| Compound | Space group | Case | Functional | Remark | Result |
|---|---|---|---|---|---|
| β-Si₃N₄ | P6₃/m, no. 176 | P(Si)–P(Si) complex, spin state with total moment 1 μB for defect charge +1 and 0 μB for defect charge 0, metastable form of the defect at charge 0 | HISS | one charge is never the lowest (negative U) | ΔQ (+1/0) 2.42 amu^½ Å; maximum atomic displacement between charge states +1 and 0 0.49 Å |
| B2 Nb1 | P6/mmm, no. 191 | Oᵢ migration | r²SCAN | not checked against measurements; the real crystal is probably full of vacancies, unlike this ideal one | migration energy for three-dimensional diffusion excluding zero-point energy 1.35 eV; ZPE-corrected migration barrier for 3D diffusion 1.30 eV |
| ZnSe (F-43m) at 6.25% Ga occupancy of the Zn site (1.4×10²¹ Ga atoms per cm³) | - | regularly spaced neutral dopants, constrained to the pristine r2SCAN cell, no SO coupling | LAK on r2SCAN geometries | not checked against measurements; its carriers are neither clearly free nor bound | mean energy of the minority-spin Ga s level in the conduction band (above the valence band edge) 2.98 eV; bottom of the minority-spin Ga s level in the conduction band (above the valence band edge) 2.77 eV; top of the minority-spin Ga s level in the conduction band (above the valence band edge) 3.06 eV; filling of the minority-spin Ga s level in the conduction band 0.0 %; share on Ga of the minority-spin Ga s level in the conduction band 37 % |
| aqueous conversion of [Cd(C6H4O2)2(H2O)2]²⁻ (distorted trigonal bipyramidal, singlet, ligand bound by 3 phenolic O) to [Cd(C6H4O2)2]²⁻ (tetrahedral, singlet, ligand bound by 4 phenolic O) | - | balanced by liquid water; ligand, in any protonation state: catecholate | r2SCAN-D4/SMD//B3LYP-D4 with no outer waters | not checked against measurements | Gibbs energy change under standard-state conditions at 25 °C -17.5 kJ mol⁻¹ |
| hydroxylated α-Al₂O₃(0001) with 15.3 bridging OH/nm² | - | reaction O-H* + O-AlBr2* → (O)2AlBr* + HBr (later ligand exchange; following O-H* + AlBr3 → O-AlBr2* + HBr; the grafted Al is bonded to one O and two OH of the surface), 1.37 nm² surface cell | r2SCAN+rVV10 | not checked against measurements | reaction energy to the separated products 0.80 eV; surface reaction energy excluding product desorption 0.37 eV; E_des of the gaseous product 0.43 eV |
| reaction Rh(EtCp)(chd)* → Rh(cyclo[CH2CHCHCHCHCH])(EtCp)* + H* on Rh(211) precovered with 7.3 CO per nm² | - | 1.78 nm² cell, chd: 1,3-cyclohexadiene | harmonic transition-state theory on r2SCAN+rVV10//rev-vdW-DF2 | the same calculation in rev-vdW-DF2 missed its lab check on clean surfaces' barriers; the barrier may be far too high, as the path may not begin at the reactant's lowest pose; the barrier may be too low, as DFT didn't follow the whole path; the slab's lower magnetic state isn't used; may be too fast, as any rise to the separated fragments isn't counted | log10 k_f(200 °C) in s⁻¹ -3.1; log10 k_f(300 °C) in s⁻¹ -0.3; log10 k_f(400 °C) in s⁻¹ 1.7; log₁₀ of the reaction probability per gas-surface collision at 300 °C, without blocking by the layer 0.0 |
| bare C54-TiSi2(001) | - | Ti atom (bonded to 4 O, and to 2 Si of the surface) of intact adsorbed Ti(OiPr)4, coverage 0.64 per nm² | RPBE ΔSCF on r2SCAN+rVV10 geometries | its lab check passed, but had no case like this; the thin slab distorts; the surface is metastable, as it has a lower form; its calibration, in a metal, may not carry over; less sure for a transition metal in a compound | binding energy of the Ti 2p3/2 photoemission line (zero at the Fermi level, calibrated using one measured line) 455.24 eV |
| pristine Au(111) | - | ordered monolayer of the amine C10H6F17N (R-NH2 → RNH2*, R = 1H,1H,2H,2H-perfluorodecyl), 2.75 molecules per square nanometre, with 1 in the computational cell | rev-vdW-DF2 | this kind of calculation missed its lab check; such changes were mostly too negative; without the herringbone reconstruction | work function shift relative to the uncoated surface -1.26 eV |